First-principles data

monoclinic ZnV2O6 (zinc metavanadate) (No. 5) was studied in LAK (remark: doubtful), where its electron effective mass equals 3.64 electron masses.